DFT results

compound & system & method & remark & net Rh growth per cycle (300 °C) [atoms/nm²] & net Rh growth per cycle (400 °C) [atoms/nm²] \\
\hline
thermal ALD of Rh on Rh(111) from [RhCl(CO)2]2, then H2O2 & doses: 10 Pa for 2 s then 100 Pa for 10 s, with 5 s purges & a mean-field microkinetic model on rev-vdW-DF2 (worse than guessing on published processes) & this model missed its lab check; the model has no sink for the precursor's carbon, so any that stays limits growth; unlimited, CVD-like growth from an endless supply of gas & 11 & 280 \\